Computed values

AlInO<sub>3</sub> in #148 | DFT (r2SCAN) | elastic constant (C11) 374 GPa | elastic constant (C12) 160 GPa | elastic constant (C13) 121 GPa | elastic constant (C33) 343 GPa | elastic constant (C44) 87.8 GPa | elastic constant (C14) 15.2 GPa
Zn<sub>5</sub>Ti in #71 | DFT (r2SCAN) | mean Bader basin volume (Ti) 11.6 Å³ | mean Bader basin volume (Zn) 15.5 Å³